First-principles data

## AsNaO5Tc (No. 15)
DFT-r2SCAN results
maximum local moment m_max: 1.41 μB
saturation magnetic polarisation Js: 0.00 T
energy of the lowest non-ferromagnetic order relative to the ferromagnetic state: -256 meV per magnetic atom

## Mn23Re6 (No. 42)
DFT-r2SCAN results
bulk modulus B: 111 GPa

## AlFeMgTe4 (No. 156)
DFT-r2SCAN results
formation enthalpy: -0.46 eV atom⁻¹

## Cu4CrTiO6 (Cm)
r2SCAN+U results
average volume per atom: 11.5 A^3/atom

## Ga2Mn3Os3 (No. 115)
r2SCAN with spin-orbit coupling, self-consistent results
K (self-consistent r2SCAN+SOC): 1.50 MJ/m³
self-consistent r2SCAN magnetic anisotropy energy per magnetic atom: 0.338 meV

## PbSnTe2(10-14) slab (No. 166)
r2SCAN+rVV10 results
ionisation energy: 4.44 eV

## Ga2O2Ti (No. 2)
DFT-r2SCAN results
average volume per atom: 14.3 A^3/atom

## HfSnWSe6 (P3m1)
r2SCAN+rVV10 results
magnetization M: 0.00 μB per atom

## Sc2(CN2)3 (R-3c)
DFT-r2SCAN results
mass per unit volume: 2.35 g/cc
energy relative to competing phases: -66 meV atom⁻¹
E_coh: 6.29 eV atom⁻¹

## AsI2RbSr2 (No. 194)
DFT-r2SCAN results
formation enthalpy: -1.69 eV atom⁻¹

## Cd6BeCoCr16S32 (P3m1)
DFT-r2SCAN results
average volume per atom: 18.8 A^3/atom

## NSc2Ta2 (No. 129)
DFT-r2SCAN results
formation enthalpy: -0.82 eV atom⁻¹

## Ir2O6Ti (No. 31)
DFT-r2SCAN results
formation enthalpy: -1.71 eV atom⁻¹

## KMgSb (No. 129)
DD-RSH-CAM with spin-orbit coupling results
calculated band gap: 1.99 eV

## O5Sc2Se (No. 14)
r2SCAN+rVV10 results
magnetization M: 0.00 μB per atom

## pyrite-type MgTe2 (No. 205)
DFT-HSE06 results
calculated smallest valence-to-conduction band separation at the same k-point: 1.89 eV

## O6SiV2 (No. 1)
r2SCAN+U results
average volume per atom: 10.8 A^3/atom

## O4TiV (No. 10)
r2SCAN+U results
remark: the magnetic order is undecided
magnetization M: 0.17 μB per atom

## Au3LaNi2Sb4 (No. 7)
r2SCAN+rVV10 results
formation enthalpy: -0.40 eV atom⁻¹

## P2Ru2Se (No. 4)
r2SCAN+rVV10 results
formation enthalpy: -0.64 eV atom⁻¹

## AgS2Y (No. 166)
G₀W₀@r2SCAN results
minimum direct gap from r²SCAN-based G₀W₀: 3.59 eV
r2SCAN-based G0W0 direct–fundamental gap difference: 0.27 eV

## CuHf2O5 (No. 7)
DFT-r2SCAN results
mass per unit volume: 8.69 g/cc
energy relative to competing phases: 58 meV atom⁻¹
E_coh: 6.84 eV atom⁻¹

## NbRuSn (No. 216)
DFT-r2SCAN results
magnetization M: 0.00 μB per atom

## CrMn3O6 (No. 206)
r2SCAN+U results
shear modulus: 84 GPa
Young's modulus: 219 GPa